Computed values

| crystal | case | method | remark | substrate work function before coating [eV] |
|---|---|---|---|---|
| clean Al(111) single-crystal surface | ordered monolayer of the phosphonic acid C18H39O3P (R-PO(OH)2 → RPO3H* + ½ H2, R = octadecyl), coverage 3.63 molecules nm⁻², 1 per surface cell | BEEF-vdW on rev-vdW-DF2 geometries | not checked against measurements | 4.29 |
| bare Ti(0001) | ordered monolayer of the amine C10H6F17N (R-NH2 → RNH2*, R = 1H,1H,2H,2H-perfluorodecyl), 2.25 molecules per nm², 1 per cell | rev-vdW-DF2 | not checked against measurements; r2SCAN+rVV10's magnetism here may be an artefact | 4.57 |
| pristine RuAl(110) | ordered monolayer of the thiol C11H24OS (R-SH → RS* + ½ H2, R = 11-hydroxyundecyl), coverage 5.32 molecules nm⁻², 2 per surface cell | optB88-vdW on rev-vdW-DF2 geometries | not checked against measurements; r2SCAN+rVV10's magnetism here may be an artefact; noisy by about 0.05 eV | 4.91 |
| bare Rh(111) | ordered monolayer of the carboxylic acid C11H5F17O2 (R-COOH → RCOO* + ½ H2, R = 1H,1H,2H,2H-perfluorodecyl), 3.22 molecules per nm², 2 per cell | optB88-vdW on rev-vdW-DF2 geometries | not checked against measurements; noisy by about 0.05 eV | 5.46 |